Simulation summary

Q: What does r2SCAN with HSE06 band edges give for the point defect Moᵢ in ferroelectric LiTaO₃ (remark: a lower state may be missing; less sure for a partly filled d or f shell; an unsure finite-size correction; the host's gap is unsure; the guest may have taken a host atom's site)?
A: The transition level (6+/5+) above Ev is 2.40 eV, the transition level (6+/5+) below Ec is 3.04 eV, the transition level (5+/4+) above Ev is 2.73 eV, the transition level (5+/4+) below Ec is 2.70 eV, the transition level (4+/3+) above Ev is 3.10 eV and the transition level (4+/3+) below Ec is 2.34 eV.

Q: What does LAK on r2SCAN geometries give for bulk Si (Fd-3m) containing Al_Si defects at a site fraction of 1.56% (7.7×10²⁰ cm⁻³) (periodic array of neutral dopants, at the undoped r2SCAN lattice, no spin-orbit coupling) (remark: not checked against measurements)?
A: The valence band maximum relative to the Fermi level in the undoped crystal with the same hole density and a uniform neutralising background is 0.254 eV.

Task: estimate the rev-vdW-DF2 result for ZrCp(NMe2)3 adsorbed on bare NiSi(010), in the setting Pnma, whose b is the shortest axis (coverage 0.44 per nm², intact) (remark: the thin slab distorts; the surface is metastable, as it has a lower form).
Answer: shortest bond length between an N atom of the adsorbate and an Si atom of the surface 1.93 angstrom

Task: estimate the CCSD(T)//PBE0-D3(BJ) result for the gas-phase reaction InMe3 + NH3 → InMe2(NH2) + CH4 (remark: not checked against measurements; the barrier from the reactants' complex may be much higher).
Answer: one-step barrier height in enthalpy at 298 K with respect to the free reactants 71.4 kJ/mol

Task: estimate the r2SCAN+rVV10 result for a single Zr adatom on monolayer MoS2 (remark: the adatom is metastable, as it's lower once it enters or rearranges the surface).
Answer: nearest-neighbour distance to S at the preferred adsorption site 2.30 angstrom, height h at the preferred adsorption site, above the top atom of the clean surface 1.24 angstrom, atoms-in-molecules (AIM) charge at the lowest-energy site 1.60 e and magnitude of the Hirshfeld atomic spin population N↑ − N↓ of the adatom at the minimum-energy site 0.00 μB

Q: What does PBE0-D3(BJ) on r2SCAN+rVV10 geometries give for the reaction Si-N + H2 → Si-H + H-N of one molecule with one Si-N bond in silicon-rich a-SiN:H ([H] = 13 at.%, cell composition Si₅₂N₅₆H₁₆) (at one 1.85 Å bond picked for a low transition state, with the attacked Si bonded to 4 N, and the leaving N to 3 Si at angles of 110° and 131° to the bond) (remark: not checked against measurements; the glass is a bond-switching model)?
A: The insertion energy of the intact molecule from the gas phase to a site beside the bond in the empty glass is -0.16 eV.

Task: estimate the r2SCAN+rVV10 result for Be and Sn co-doped wurtzite GaN (16.7% and 16.7% of cation sites, respectively) (stress-free, one quasi-random Ga32Be8Sn8N48 cell).
Answer: (Z*11 + Z*22)/2 of Ga, mean, with axis 3 along c 2.64 e, mean Z*33 of Ga (3 ∥ c) 2.76 e, (Z*11 + Z*22)/2 of Be, mean, with axis 3 along c 1.86 e, mean Z*33 of Be (3 ∥ c) 1.95 e, (Z*11 + Z*22)/2 of Sn, mean, with axis 3 along c 3.25 e and mean Z*33 of Sn (3 ∥ c) 3.60 e

Task: estimate the CCSD(T)//ωB97X-D3(BJ) result for H atom elimination from Ni(O)H upon gas-phase electron capture to leave the NiO⁻ anion (remark: not checked against measurements; a ground state's spin is unsure).
Answer: reaction threshold energy from thermochemistry at 0 K 0.37 eV

Q: What does scalar-relativistic MP2 give for a free pair of neutral helium and gallium atoms (lowest electronic state found, relative to the separate atoms) (remark: not checked against measurements)?
A: The pair potential V(r) at r = 2.2 Å is 0.241 eV, the pair potential V(r) at r = 2.4 Å is 0.120 eV, the pair potential V(r) at r = 2.6 Å is 0.055 eV and the pair potential V(r) at r = 2.8 Å is 0.021 eV.

Task: estimate the ωB97M-V//ωB97X-D3(BJ) result for the gas-phase dissociation Al(CH2tBu)Cl2 → AlCl2 + CH2tBu (remark: not checked against measurements).
Answer: bond dissociation energy at 0 K 3.55 eV

Q: What does transition-state theory on rev-vdW-DF2//r2SCAN+rVV10 give for HfCl4 adsorbed on molybdenum (110) surface with an ordered (2×1) oxygen adlayer in three-fold hollows at half-monolayer coverage (1.12 nm² cell) (remark: not checked against measurements)?
A: The Arrhenius desorption activation energy of the intact molecule at 250 °C is 1.94 eV, the log10(k_des/s⁻¹) for molecular desorption at 150 °C is -6.4, the log10(k_des/s⁻¹) for molecular desorption at 250 °C is -2.0, the log10(k_des/s⁻¹) for molecular desorption at 350 °C is 1.0 and the log10(k_des/s⁻¹) for molecular desorption at 450 °C is 3.2.

Task: estimate the r2SCAN on r2SCAN+rVV10 geometries result for one H2O molecule in amorphous Si₄₄O₆₆ (SiOₓ, x = 1.5) (at one cell's lowest site, centred 2.78 Å from the nearest atom of the undisturbed glass, closest contact H to O 2.02 Å) (remark: not checked against measurements; the glass is a bond-switching model).
Answer: gas insertion energy E_ins (w.r.t. the free gas, negative for binding) -0.44 eV

Q: What does r2SCAN on r2SCAN+rVV10 geometries give for the reaction Si-N + H2O → Si-OH + H-N of one molecule with one Si-N bond in glassy Hf₂Si₂O₅N₂ (at one 1.69 Å bond picked for a low transition state, with the attacked Si bonded to 3 O and 1 N, and the leaving N to 1 Si and 3 Hf at angles of 95°, 97° and 138° to the bond) (remark: not checked against measurements; a learned potential made the glass; other bonds change too; the search is unsure in glasses with a metal)?
A: The insertion energy of the intact molecule from the gas phase to a site beside the bond in the empty glass is -0.52 eV.

Task: estimate the harmonic transition-state theory on r2SCAN+rVV10//rev-vdW-DF2 result for the dissociation of MoF₃* into MoF₂* and F* on Si-terminated hexagonal MoSi₂(101̄1) (remark: the same calculation in rev-vdW-DF2 missed its lab check on barriers; the surface itself rearranges; a bond is so stretched that an adsorbate may be little more than its pieces; the saddle has no imaginary mode on a rigid slab; the barrier may be too low, as DFT didn't follow the whole path; the barrier may be far too high, as the path may not begin at the reactant's lowest pose; the path may not begin at the reactant's pose).
Answer: log10(kf/s⁻¹) at 200 °C 2.9, log10(kf/s⁻¹) at 300 °C 4.6 and log10(kf/s⁻¹) at 400 °C 5.8

Q: What does one-shot HSE06 on r2SCAN+rVV10 orbitals and geometries give for a free-standing (100) slab of tetragonal (P42/nmc) HfO₂ with 3 cation layers (indexed on a 3.6 × 3.6 × 5.2 Å cell, bare) (remark: not checked against measurements; the film left that phase as it relaxed, and what it became depends on the search; the k-mesh can miss a band edge)?
A: The ionization energy averaged over both surfaces is 7.82 eV, the electron affinity χ (two-surface average) is 2.60 eV and the calculated electronic band gap (counting any surface states) is 5.23 eV.

Q: What does r2SCAN with HSE06 band edges + a polaron self-interaction correction give for B on Sn's site in rutile SnO2 in P42/mnm (remark: the host's gap may be too narrow; the carriers probably lie mostly on the host's atoms; this method missed its lab check)?
A: The acceptor level (0/−) above Ev is 1.58 eV and the acceptor level (0/−) below Ec is 1.27 eV.